Calculated properties

Calculations on ordered NpAs₀.₂₅P₀.₇₅ (space group No. 229) with HSE06 hybrid DFT yield a density of states within about 0.4 eV of the Fermi level of 0.640 states/eV per atom, a spin polarisation near the Fermi level of 77.78 % and a largest spin moment on one atom of 3.574 μB. Calculations on Ga on the Nb site (Ga_Nb) in Ba₂LaNbO₆ (space group No. 12) (1 in 4) with WC (remark: doubtful: it includes the strain energy of another functional's geometry) yield a substitution energy of 7.9 eV. With r2SCAN meta-GGA, we obtain for MgPdAu₆ (space group No. 139) a formation energy of -0.3 eV per atom. Calculations on Ba₂Zn(1 1 0) (space group No. 139) (11.5 Å film) with DFT-LDA yield a work function of 1.2 eV.